DFT results

Ru2CoAl2 in I4/mmm, (101) surface, 9.0 Å film by HISS → calculated electronic band gap 0.00 eV
RbFeMo2O8 in P-3, (10-10) surface, 14.8 Å film by PBEsol (remark: not the ground state) → E$_{vac}$ − E$_{VBM}$ 5.41 eV
CaY3, (0001) film, about 11 Å thick ({0001} on the underlying hexagonal axes), with Sr for the outermost Ca by LDA+SOC → calculated electronic band gap 0.00 eV
Ti3Se5 in P-1, I substituting for Se (site 3 of 5), 1 in 20 by PET-OMat-S (machine-learned potential) → substitution energy E$_{sub}$ 0.83 eV